{"formula": "ordered TiGa0.5Al0.5", "sg": "Pmmm, No. 47", "case": "-2% biaxial strain in the (001) plane", "xc": "PBEsol", "density of states within about 0.2 eV of the Fermi energy [states/eV per atom]": 0.825}
{"formula": "Ti2GaB", "sg": "P6_3/mmc, No. 194", "case": "on the lattice of Ti2GaC", "xc": "PBEsol", "density of states within about 0.2 eV of the Fermi energy [states/eV per atom]": 0.686}
{"formula": "TaMoGeSi3", "sg": "Amm2, No. 38", "case": "+0.75% biaxial strain in the (001) plane", "xc": "PBEsol", "density of states within about 0.2 eV of the Fermi energy [states/eV per atom]": 0.267, "strain energy per atom [meV atom⁻¹]": 2.057, "half-trace of the in-plane stress tensor (compression negative) [GPa]": 3.115}
{"formula": "Cr3Si-type Nb3Pt", "xc": "PBE", "density of states within about 0.2 eV of the Fermi energy [states/eV per atom]": 1.218}
{"formula": "PdAuBi8", "sg": "C222, No. 21", "xc": "TPSS", "density of states within about 0.2 eV of the Fermi energy [states/eV per atom]": 0.584}
{"formula": "C15 LaNi2", "sg": "Fd-3m, No. 227", "xc": "WC", "density of states within about 0.2 eV of the Fermi energy [states/eV per atom]": 0.574}
{"formula": "Sr2MgWSe6", "sg": "I4/m", "xc": "vdW-DF-C09", "remark": "doubtful", "density of states within about 0.2 eV of the Fermi energy [states/eV per atom]": 0.302}
{"formula": "ZrWN2", "sg": "P-6m2, No. 187", "case": "+3% uniaxial strain along [0001], other dimensions held", "xc": "PBE", "density of states within about 0.2 eV of the Fermi energy [states/eV per atom]": 0.144, "strain energy per atom [meV atom⁻¹]": 13.10, "uniaxial tensile stress (negative in compression) [GPa]": 13.01}